r2SCAN meta-GGA gives Ni at the Σ5 (310)[001] symmetric tilt grain boundary in bcc Mo (substituting on the most open Mo site, one solute atom per 0.78 nm²) (remark: this method missed its lab check) a segregation energy relative to a substitutional site in bulk Mo (negative = favorable segregation) of -0.46 eV.

RPBE gives the Al vacancy on Al/Cu-terminated C2/m CuAl(100) (ideal cut, lowest-energy termination, cell with β = 125°) (remark: the same calculation in r2SCAN missed its lab check on pure metals' adatoms; its lowest form is Al vacancy plus Cu vacancy plus Cu adatom; this ideal face wouldn't be stable in equilibrium) a diffusion barrier across [0-10] measured from the lowest-energy metastable state on the pathway of 1.37 eV and an energy difference ΔE (saddle point minus unreconstructed defect) for the path across [0-10] of 1.33 eV.

rev-vdW-DF2 gives the reaction W((CH3)3CN)(N(CH3)2)* → W(N(CH3)2)* + (CH3)3CN* on Si-terminated tetragonal WSi2(112) (remark: this method missed its lab check) a barrier height from the adsorbed reactant to the transition state of 1.60 eV.

r2SCAN+rVV10 predicts that a free-standing (011) film of 8 cation layers cut from monoclinic (P21/c) HfO2 (with 1 × (3 O replaced by 2 N) on each face per 37 Å² cell) (remark: not checked against measurements; the k-mesh can miss a band edge) has an EA (bulk band edge, mean of both faces) of 1.40 eV.

r2SCAN+rVV10 gives the reaction O(surface) + F2(g) → 2 F(surface) + 1/2 O2(g) on formerly bare MgO(100) after exchanging 11.4 O per nm² for F at 2 F per O (1.41 nm² surface cell) (remark: not checked against measurements; a rebuilt layer, which a real surface needn't reach; the slab may be too thin) a coverage-averaged reaction energy, 0 → this coverage of -5.37 eV.

HISS predicts that H_i near the a-Al$_2$O$_3$/a-SiO$_2$ interface (2.1 Å inside a-Al$_2$O$_3$ from interface 1, coordinated by 1 O (q = +1) or 2 Al (q = -1)) (remark: one site in one model; shallow levels aren't counted; its depth differs with its charge) has a thermodynamically stable charge state with E$_F$ at the valence band maximum of amorphous Al$_2$O$_3$ of 1 e and a stable charge q with the Fermi energy at the amorphous Al$_2$O$_3$ conduction-band edge of -1 e.

ωB97M-V/SMD//B3LYP-D4 predicts that Ge–O bond cleavage in GeF$_3$-OSiH$_3$ (a cluster model of SiGe oxide) by aqueous OH⁻ (3 additional explicit H₂O, etchant at 1 mol L⁻¹, associative reaction path) (remark: this method missed its lab check) has a G(reactant complex) − G(separated reactants) at 25 °C of 38.5 kJ mol⁻¹, a free-energy difference at 25 °C (first intermediate, an adduct, minus separated reactants) of -120.9 kJ mol⁻¹, a relative free energy of TS2 at 25 °C (Ge-O bond formation, separated reactants taken as zero) of -109.3 kJ mol⁻¹, a Gibbs energy ΔG of the 2nd intermediate (addition complex) relative to the infinitely separated reactants at 25 °C of -123.9 kJ mol⁻¹, a Gibbs free energy change at 25 °C from the separated reactants to the third transition state (2 H transfers) of -91.0 kJ mol⁻¹ and an Int3 adduct free energy vs. free reactants (25 °C) of -106.3 kJ mol⁻¹.

optB88-vdW//rev-vdW-DF2 gives a (011)-oriented surface of ZrSi$_2$ (zirconium silicide) in Cmcm, orthorhombic (outer planes as cut: Si/Zr/Si2/Zr at depths of 0.0/0.2/0.7/1.2 Å, axes: 3.7 × 14.8 × 3.7 Å) (remark: not checked against measurements; the surface reconstructs far from this termination) a vacuum work function of 4.00 eV. Experimentally, ZrSi2 (Cmcm) has a work function of 3.95 eV.